At the PET-OMat-S (machine-learned potential) level, TaMo2CN2 [Cm, #8] ((100) plane strained biaxially by +0.8%) shows a strain energy per atom of 2.799 meV per atom and a direction-averaged in-plane stress σip (positive for tension) of 5.328 GPa.